- gas-phase dissociative electron attachment e⁻ + WOCl4(PMe3) → WOCl3(PMe3) + Cl⁻: r2SCAN-D4//ωB97X-D3(BJ) (remark: not checked against measurements) thermochemical threshold at 0 K -1.13 eV
- gas-phase EI fragmentation ReF4 + e⁻ → [ReF3]⁺ + F + 2e⁻: CCSD(T)//ωB97X-D3(BJ) (remark: not checked against measurements) thermochemical threshold at 0 K 13.56 eV
- the gas-phase dissociative ionization e⁻ + HfMe(NMe2) → HfMe + NMe2⁺ + 2 e⁻: PBE0-D3(BJ)//ωB97X-D3(BJ) (remark: not checked against measurements; the spin-orbit correction may lower a closed shell slightly too much; a ground state's spin is unsure; the ion is taken intact, though it has a lower isomer) thermochemical threshold at 0 K 12.58 eV
- gas-phase dissociative ionization e⁻ + PH2(OiPr) → PH(OiPr) + H⁺ + 2 e⁻: CCSD(T)//ωB97X-D3(BJ) (remark: not checked against measurements) thermochemical threshold at 0 K 16.87 eV
- gas-phase dissociative ionization e⁻ + GaMe2(GeH3) → GaMe2 + GeH3⁺ + 2 e⁻: PBE0-D3(BJ)//ωB97X-D3(BJ) (remark: not checked against measurements) thermochemical threshold at 0 K 10.86 eV
- TaCl3 + Br⁺ + 2e⁻ channel in the electron ionization of gas-phase TaCl3Br: ωB97M-V//ωB97X-D3(BJ) (remark: not checked against measurements; includes a large, rough spin-orbit shift; a ground state's spin is unsure; spin-contaminated) thermochemical threshold at 0 K 15.23 eV
- dissociative electron capture by gaseous PbBr3 to give PbBr2⁻ and atomic bromine: B2GP-PLYP-D3(BJ)//ωB97X-D3(BJ) (remark: not checked against measurements) thermochemical threshold at 0 K -1.00 eV
- the gas-phase dissociative electron attachment e⁻ + TeOF → TeO⁻ + F: PBE0-D3(BJ)//ωB97X-D3(BJ) (remark: not checked against measurements) thermochemical threshold at 0 K 1.91 eV